Calculated properties

compound	symmetry	method	wavenumber of the lowest-lying optical phonon at the Brillouin zone centre (negative if imaginary) [cm^-1]
TiPd	P4/nmm, tetragonal	HSE06	122.2
Li2Ge4Sb5As	Cm	r2SCAN	38.34